Calculated properties

[DFT (PBEsol)] TlCs2Sb (100) surface (Imm2), film thickness 11.5 Å: electron affinity = 1.96 eV
[DFT (PBEsol)] ZnLa2Si (P21/m), neutral Zn antisite on the La site (ZnLa) (next to 4 Si and 3 Zn), 32 atoms/cell: density of states within about 0.4 eV of the Fermi level = 0.923 states/eV per atom
[DFT (LDA)] SnCu3 (P63/mmc), substitutional Fe impurity at the Sn site (FeSn), sublattice concentration 1/6: density of states within about 0.4 eV of the Fermi level = 0.374 states/eV per atom, spin polarisation near the Fermi level = -28.63 %, net spin moment of the cell = 2.96 μB, largest spin moment on one atom = 2.663 μB
[DFT (r2SCAN)] HgSnS2 (11-20) surface (P-3m1), film thickness 3.6 Å: ionization potential = 5.15 eV
[DFT (PBEsol)] Au2Nb (001) surface (I4/mmm), film thickness 6.0 Å (remark: doubtful): density of states within about 0.2 eV of the Fermi level = 1.136 states/eV per atom
[DFT (PBEsol)] PdRhLaSbAs, slab model of the (100) surface, ~9 Å thick, indexed on the ordered crystal's axes, outermost Rh replaced by Ir: mean distance to the nearest neighbour = 2.635 Å, height between the outermost atoms = 7.275 Å, distance from a replaced site to the nearest atom of the rest of the film = 2.385 Å
[BEEF-vdW] GaCuMn (11-20) surface (P-6m2), film thickness 8.1 Å: calculated band gap = 0.00 eV
[hybrid DFT (HSE06)] Au3In4Sn2 (I-4m2), (100) surface, 4.6 Å film (remark: doubtful: it includes the strain energy of another functional's geometry): surface energy = 0.60 J/m²
[r2SCAN+rVV10] Rh5VMg2B2 (P4/mbm), substitutional Ta impurity at the vanadium site (Ta_V), sublattice concentration 1/4: density of states within about 0.4 eV of the Fermi level = 0.324 states/eV per atom, spin polarisation near the Fermi level = 31.93 %, net spin moment of the cell = 2.274 μB, largest spin moment on one atom = 1.013 μB
[DFT (PBEsol)] ReMnSr2Si2 (P-4m2): net moment = 0.43 μB per atom
[PBEsol+DMFT] VLa2MgO6 (R-3): largest lasting moment of a d shell in the paramagnet = 0.968 μB, largest instantaneous moment of a d shell = 1.519 μB
[hybrid DFT (HSE06)] Zr3Ta2AlC2 (P3m1), (11-20) surface, 6.3 Å film: work function = 3.19 eV
[DFT (PBEsol)] BeZnTe2 (Pmc21): lowest optical phonon at the zone centre (negative if imaginary) = 46.16 cm⁻¹
[HSE06+D3(BJ)] Sn4TiS9Se (P1), neutral S monovacancy (VS) (site 5 of 9), 30 atoms/cell: calculated gap between filled and empty levels = 0.148 eV
[hybrid DFT (HSE06)] Pt3IrLa2Si4 (P-4m2): density of states within about 0.4 eV of the Fermi level = 0.374 states/eV per atom
[hybrid DFT (HSE06)] La3CaTe4 (Cmmm), neutral Ca antisite on the La site (CaLa) (site 1 of 2), 32 atoms per supercell, pure elements as reference (remark: doubtful: it includes the strain energy of another functional's geometry): defect formation energy = -0.08 eV
[DFT (PBEsol)] Zr2Ni4ZnAl (P-3m1), (10-10) surface, 7.0 Å film: work function = 3.87 eV
[PBEsol+DMFT] SnNi5As2 (001) surface (Immm), film thickness 5.6 Å: largest lasting moment of a d shell in the paramagnet = 0.121 μB, largest instantaneous moment of a d shell = 1.000 μB, mass enhancement of the quasiparticles = 1.457
[DFT (LDA)] In4Bi3LaO12 (Pm): volume = 13.6 Å³ per atom
[vdW-DF-cx] CdHgMgTe3 (P3m1): calculated widest gap near the Fermi level = 0.537 eV, calculated gap between filled and empty levels = 0.537 eV
[DFT (r2SCAN)] MgInF5 (C2/c), neutral F vacancy (site 1 of 3), 28-atom cell: net spin moment of the cell = 1 μB
[DFT (r2SCAN)] CuY2Ca (110) surface (P4/mmm), film thickness 7.4 Å: density of states within about 0.2 eV of the Fermi level = 0.913 states/eV per atom
[hybrid DFT (HSE06)] ZrNi2Sn (Fm-3m), (110) surface, 11.0 Å film: work function = 4.01 eV
[MACE-MPA-0 (machine-learned potential)] Ni2Co5Ru3 (Cm): energy of formation = 0.12 eV per atom
[r2SCAN+SOC] Ti3TaSi2Ge2 (Pmm2), neutral Ta antisite on the Ge site (TaGe) (site 1 of 2), 32 atoms/cell: density of states within about 0.4 eV of the Fermi level = 0.592 states/eV per atom
[DFT (PBEsol)] PdKH (100) surface (Cmcm), film thickness 5.4 Å: ionization potential = 2.73 eV
[PET-OMat-S+D3(BJ) (machine-learned potential)] Cd4HgZn3Se8 (P3m1), Sb substituting for Se (site 4 of 8), 1 in 24: substitution energy = 2.31 eV
[PET-OMat-S+D3(BJ) (machine-learned potential)] HgCdSSe (P3m1), substitutional P impurity at the S site (PS) (next to 4 Cd), sublattice concentration 1/9: substitution energy = 2.16 eV
[hybrid DFT (HSE06)] PtRhGe2 (010) surface (Pmn21), film thickness 16.6 Å (remark: doubtful: it includes the strain energy of another functional's geometry): surface energy = 2.15 J/m²
[DFT (r2SCAN)] MgCu3Ga2 (P63/mmc), (10-10) surface, 3.6 Å film: mean distance to the nearest neighbour = 2.476 Å, distance between the film's outermost nuclei = 3.297 Å, shortest distance between two atoms = 2.365 Å
[DFT (r2SCAN)] SnSiO4 (010) surface (Cmmm), film thickness 12.9 Å: electron affinity = 5.37 eV
[r2SCAN+SOC] PdHfGe (P63mc), neutral Hf monovacancy (VHf), 36 atoms/cell: density of states within about 0.4 eV of the Fermi level = 0.359 states/eV per atom